Ca2PCl (space group P3m1) / GGA-PBEsol / GH: 9.67 GPa / Young's modulus (Voigt–Reuss–Hill average): 26.79 GPa / C11: 67.52 GPa / C12: 22.50 GPa / C13: 24.56 GPa